Calculated properties

Formula & Symmetry & Case & Functional & Remark & Result \\
\hline
bond scission of adsorbed POF3 that gives PF3* and O* on platinum (111) & - & - & r2SCAN+rVV10//rev-vdW-DF2 & not checked against measurements & reaction energy (each species adsorbed separately) -0.20 eV \\
a-SiO2 (4.1 OH/nm²) & - & band of the Si-O stretch of OH bonded to Hf and Si (one mode per cell) at the reacting site after the step O-H* + (O)2Hf(NEtMe)2* → (O)3Hf(NEtMe)* + HNEtMe (earlier: Hf(NEtMe)4 binds at O-H and loses NEtMe as HNEtMe, then the grafted group loses NEtMe as HNEtMe to another O-H), cell covering 1.5 square nanometres & PBEsol & not checked against measurements; one small patch, and a learned potential made the glass; the product may have lower forms & infrared intensity (per cell, field normal to the surface) 11 km/mol \\
amorphous In-Zn oxide (In:Zn = 5:1) & - & O atom (bonded to 3 In and 1 Zn; 2.75 Å from the defect) at an O vacancy (charge +2; the missing O was bonded to 2 In and 1 Zn; nearest metals Zn at 2.3 Å, In at 2.3 Å, In at 2.5 Å, Zn at 3.0 Å and Zn at 3.1 Å) & HSE06 on r2SCAN geometries & such values missed their lab check; a learned potential made the glass & quadrupole coupling C_Q of ¹⁷O 2.73 MHz \\
rutile tin(IV) oxide & No. 136 & H_i-Zn_Sn, charge 0, spin 1/2, about C1 symmetry, nucleus: Zn with 4 O at 1.95 to 2.18 Å, part of the defect, 2.35 Å from the atom with the most spin & r2SCAN on HSE06 geometries & the isotropic part lacks core polarization & isotropic ⁶⁷Zn hyperfine coupling a -4.11 MHz; axial ⁶⁷Zn hyperfine coupling b (A∥ = a + 2b) 0.17 MHz \\
amorphous oxide of Ga and Zn in the atomic ratio 2:1 & - & Ga atom (with a share of the trapped electrons; neighbours O at 1.87, 1.97 and 1.98 Å; nearest metal Zn at 2.60 Å; 1.54 Å from the defect) at an O vacancy with one H 2.0 Å away (charge -1; as H on metal; the missing O was bonded to 2 Ga and 2 Zn; the metals nearest to the vacant site are Ga at 1.5 Å, Zn at 1.6 Å, Ga at 2.0 Å, Zn at 2.7 Å and Zn at 2.8 Å) & r2SCAN ΔSCF & not checked against measurements; a learned potential made the glass; metals trap two of the electrons; without the cell's charged background, about 0.2 eV higher per unit of positive charge & core-level Ga 2p binding-energy shift (relative to its element's mean in the defect-free film) -0.92 eV \\
diplatinum silicide (Pt2Si) & No. 139 & - & RPBE on rescaled r2SCAN geometries & not checked against measurements & bulk ballistic conductance per area at 300 K (along [110]) 0.533 ×10¹⁵ S/m² \\
elementary step SiH3CH3(ads) → SiH2CH3(ads) + H(ads) on CH2CHCH2-precovered (2.9 nm⁻²) δ-Ni2Si(100) with Ni termination, indexed in the b < a < c setting & - & 1.05 nm² of surface per periodic cell & r2SCAN+rVV10//rev-vdW-DF2 & not checked against measurements; the layer rearranges into a higher form than its reference, and a lower one may exist & reaction energy (each species adsorbed separately) -0.19 eV \\
hafnium zirconate (HfZrO4) & No. 2 & Ba_Hf, alloy with ordered site occupancies & r2SCAN & - & Bader charge of the Ba atom (defect charge 0) 1.57 e; Bader charge of the Ba atom (defect charge -2) 1.52 e \\
theta-aluminum(III) oxide & - & V_O-Si_Al, charge +1, at a 3-fold site of O, C1 symmetry, atom: the defect's Si, with 3 O as neighbours & r2SCAN & - & on-site force constant (stiffest axis, with all other atoms held) 33.1 eV/Å²; on-site force constant (middle axis, with all other atoms held) 29.3 eV/Å²; on-site force constant (softest axis, with all other atoms held) 21.5 eV/Å² \\
amorphous InGaZnO_x (In/Ga/Zn molar ratio 1/4/1) & - & O atom (bonded to 1 In and 2 Ga at 1.86 to 2.12 Å), no defects, quench #8 & HSE06 on r2SCAN geometries & such values missed their lab check; a learned potential made the glass & quadrupole coupling C_Q of ¹⁷O 6.56 MHz \\
α-gallium mononitride & - & Zn_Ga-Zn_Ga, lowest-energy configuration for each charge state & HSE06 & the pair may not be bound; its two charges lie on unlike sites or axes; not checked against measurements & transition level above the valence band top at a hydrostatic volume change of -1.5% (-1/-2) 1.188 eV; transition level above the valence band top at a hydrostatic volume change of +1.5% (-1/-2) 1.157 eV; transition level above the valence band top at -2% biaxial strain in the (001) plane (-1/-2) 1.225 eV; transition level above the valence band top at +2% biaxial strain in the (001) plane (-1/-2) 0.994 eV; transition level above the valence band top at -1% strain under uniaxial stress along [100] in the most favourable orientation (-1/-2) 1.184 eV; transition level above the valence band top at +1% strain under uniaxial stress along [100] in the most favourable orientation (-1/-2) 1.149 eV \\
the gas-phase protolysis RuOF4 + CH3CH(CH3)OH → RuO(CH3CH(CH3)O)F3 + HF & - & - & CCSD(T)//ωB97X-D3(BJ) & the same calculation in ωB97M-V missed its lab check on transition metals' reaction enthalpies & reaction enthalpy at 298 K -72.1 kJ/mol \\